DFT results

| compound | space group | system | theory | remark | result |
|---|---|---|---|---|---|
| AlN (aluminum nitride) | P63mc | cleavage along a (10-10) plane decorated with He interstitials, wurtzite-type, He sheet concentration 1.62 nm⁻², i.e. 1 per 4 (1×1) cells of the plane, no net charge, original interplanar gap of 1.79 Å at the cut, each half ending in Al and N, He at the surface following cleavage and relaxation | r2SCAN meta-GGA | may depend on the slab's thickness; may be a surface state | vacuum-referenced binding energy of the highest occupied state of the He-bearing face 5.93 eV |
| PbS (lead(II) sulfide) | Fm-3m | (110)-oriented surface, slab thickness 16.9 Å, stepped termination, in-plane cell 5.98 Å × 8.45 Å | r2SCAN meta-GGA | may depend on the slab's thickness; may be a surface state | ionization energy from the highest occupied level 4.62 eV |
| NaCl (sodium chloride) | Fm-3m | (110)-oriented surface, bulk cleaved between atomic layers separated by 1.98 Å, 15.8 Å slab with Na and Cl in each outermost layer, after relaxation in the 1×1 in-plane cell | r2SCAN meta-GGA | may be a surface state | ionization energy from the highest occupied level 6.52 eV |